First-principles data

DFT-r2SCAN predicts that Si3Ge [No. 44] has an a of 3.867 Å, a b-axis lattice constant of 12.79 Å and a cell parameter along the c axis of 6.692 Å. PBE+D3(BJ) gives W2Mo2STe7 [Pm] an a of 6.276 Å, a b-axis lattice constant of 3.421 Å, a cell parameter along the c axis of 13.26 Å, a density ρ of 8.718 g/cm^3, an average nearest-neighbor distance of 2.654 Å and a β angle of the conventional unit cell of 96.55 °.